Computed values

GaN2Zr3 [P63/mmc] by r²SCAN → room-temperature resistivity 68 μΩ·cm
CuIrMg4 [I422] by r²SCAN → room-temperature resistivity 19 μΩ·cm
CaNi2Si [P63/mmc] by r²SCAN → room-temperature resistivity 12 μΩ·cm
MoPd4 [I4/m] by r²SCAN → room-temperature resistivity 25 μΩ·cm
As2LaRu2 [I4/mmm] by r²SCAN → room-temperature resistivity 87 μΩ·cm
La3As2Te [P-3m1] by r²SCAN → room-temperature resistivity 25 μΩ·cm
Al4IrLa2Pt3 [P-4m2] by PBEsol with spin–orbit coupling → room-temperature resistivity 53 μΩ·cm
La2Rh4GaGe3 [P-4m2] by r²SCAN → room-temperature resistivity 76 μΩ·cm
In2IrSm [Cmcm] by r²SCAN → room-temperature resistivity 35 μΩ·cm
FeMnNi6 [P4/mmm] by GGA-PBEsol → room-temperature resistivity 3 μΩ·cm
Ir7Sc4Si6 [Im-3m] by PBEsol with spin–orbit coupling → room-temperature resistivity 62 μΩ·cm
S6SnTa3 [P63/mcm] by PBEsol with spin–orbit coupling → room-temperature resistivity 55 μΩ·cm
NiAs-type AsTi by r²SCAN → room-temperature resistivity 33 μΩ·cm
α-CTa2 [P-3m1] by r²SCAN → room-temperature resistivity 14 μΩ·cm [experimental value: resistivity 49 μΩ cm (293 K)]
B4RhY [Pbam] by GGA-PBEsol → room-temperature resistivity 39 μΩ·cm
La4Ni2Rh [Fdd2] by r²SCAN → room-temperature resistivity 330 μΩ·cm